DFT results

Compound, Space group, System, Functional, Remark, Result
AgCd₂InSe₄, #121, "(101) facet, outermost layer half a layer of Ag, subsurface Se", r2SCAN+rVV10, -, half the trace of the surface stress tensor (tensile positive) 0.0 N/m
fluorite-type CoSi₂, -, migration of the Cu_Co–Va_Co pair, DFT-r2SCAN, -, migration barrier in all three dimensions 2.65 eV; highest saddle-point energy for solute jumps 2.65 eV
Hf2Ti3N4, P-3m1, "(10-10) surface, ending in Hf (out of HfTiN) over TiN (out of HfTiN) and TiN2", DFT-r2SCAN, -, work function Φ 3.70 eV
ordered In₁.₅Ga₀.₅O₃, #206, "neutral vacant indium site (Va_In), In-rich", DFT-r2SCAN, -, energy of formation 8.25 eV
wakefieldite (YVO₄), -, substitutional zirconium impurity at the yttrium site (Zr_Y), r2SCAN with HSE06 band edges, further charges may be stable, donor level (1+/0) above Ev 3.63 eV; donor level (1+/0) below Ec 0.86 eV
2H-CuInO₂, #194, native copper interstitial (Cuᵢ), DFT-HSE06, -, donor level (1+/0) above Ev 1.58 eV; donor level (1+/0) below Ec 0.10 eV
ordered Hf₀.₅Zr₀.₅O₂, #7, "vacancy-tantalum pair (Va_Zr–Ta_Hf), ordered mixed crystal", DFT-r2SCAN, the host may rearrange around Ta_Hf–v_Zr(0); Ta_Hf–v_Zr can rearrange into a lower defect; the host may rearrange around v_Zr(-1); v_Zr can rearrange into a lower defect, binding energy of the complex (energy released on pairing) for Ta_Hf¹⁺ + Va_Zr¹⁻ → (Ta_Hf–Va_Zr)⁰ 0.49 eV
Al(IO₃)₃, #173, "(112̄0) facet, outermost layer half a layer of Al, subsurface O, from the bulk band edges", DFT-r2SCAN, -, EA 4.07 eV
NbNi₄Rh, #216, "(111) facet, outermost layer 3 Ni, subsurface Nb", DFT-r2SCAN, -, work function Φ 4.85 eV
Bi₄Ta₂O₁₁, #2, "substitutional tungsten impurity at the tantalum site (W_Ta), site multiplicity 2, Wyckoff letter i, coordinates 0.41, 0.2, 0.69", r2SCAN with HSE06 band edges, further charges may be stable, no. of unpaired electrons for defect charge +1 0.00; no. of unpaired electrons for defect charge 0 1; no. of unpaired electrons for defect charge -1 2
wurtzite GaN, P63mc, Al on Ga's site next to interstitial N, DFT-r2SCAN, -, triple donor level (3+/2+) above Ev -0.34 eV; double donor level (2+/1+) above Ev -0.25 eV; donor level (1+/0) above Ev 1.39 eV; acceptor level (0/1-) above Ev 1.87 eV
ordered Mg₀.₇₅Hg₀.₂₅S, #215, hydrogen interstitial (Hᵢ), r2SCAN with HSE06 band edges, further charges may be stable, transition level (1+/1-) above Ev 2.43 eV; transition level (1+/1-) below Ec 0.55 eV
Sc₃InS₆, #146, "vacant sulfur site (Va_S), 9b position, fractional coordinates 0.0, 0.69, 0.6", DD-RSH-CAM, further charges may be stable, transition level (2+/0) above Ev 1.94 eV; transition level (2+/0) below Ec 0.80 eV
IrAs1.5Sb1.5, Im-3, random alloy, DFT-r2SCAN, -, energy of mixing 62.3 meV per atom; regular solution parameter Ω 0.332 eV per shared site; D_calc 9.06 g/cm³; (V − V_Vegard)/V_Vegard 0.6 %
CdGaSbSe, R3m, "Ga on Cd's site, in the growth that favours it most", r2SCAN+rVV10 with HSE06 band edges, -, defect formation energy at the valence band maximum (q = +1) -0.03 eV; defect formation energy at the valence band maximum (q = 0) 0.93 eV; defect formation energy at the valence band maximum (q = -1) 2.22 eV
LiCa₇Ge₃H₃, #62, substitutional magnesium impurity at the lithium site (Mg_Li), r2SCAN with HSE06 band edges, -, donor level (1+/0) above Ev 1.23 eV; donor level (1+/0) below Ec 0.01 eV
Ta₄FeP, #124, "(110) facet, outermost layer Ta, subsurface FeP", DFT-r2SCAN, -, work function Φ 3.89 eV
BaMg₂(BO₃)₂, #2, "(001) facet, outermost layer half a layer of Ba, subsurface O, from the bulk band edges", DFT-HSE06, -, ionization potential (IP) 5.07 eV
β-Ca₃N₂, -, substitutional phosphorus impurity at the nitrogen site (P_N), DFT-HSE06, -, donor level (1+/0) above Ev 0.15 eV; donor level (1+/0) below Ec 1.57 eV
Ru2MnAl, Fm-3m, "(111) surface, ending in half a plane of Ru over Al", DFT-r2SCAN, -, work function Φ 4.48 eV
rhombohedral Sb₂Se₃, -, "(011̄11) facet, outermost layer Se (out of SbSe), subsurface Sb (out of SbSe) and Se", r2SCAN+rVV10, -, "Se surface-atom displacement along the outward normal, referenced to the slab center -0.08 Å"
LaRh2Sn4, Pnma, "(001) surface, ending in Sn over Rh (out of RhSn), half a plane of La, Sn (out of RhSn), Sn, Sn and 2 Rh", DFT-r2SCAN, -, specific surface energy 1.05 J m⁻²
ordered MgTe₀.₅Se₀.₅, #156, "substitutional aluminum impurity at the magnesium site (Al_Mg), 1b site at fractional coordinates 1/3, 2/3, 0.46, optimal growth conditions for forming this defect", r2SCAN+rVV10 with HSE06 band edges, -, defect formation energy at the valence band maximum (q = +1) -1.56 eV; defect formation energy at the valence band maximum (q = 0) 1.04 eV; defect formation energy at the valence band maximum (q = -1) 4.00 eV
2H-WS₂, -, rhenium-chlorine pair (Re_W–Cl_S), DFT-HSE06, shallow levels aren't counted, most positive stable charge state 1 e; most negative stable charge state 0 e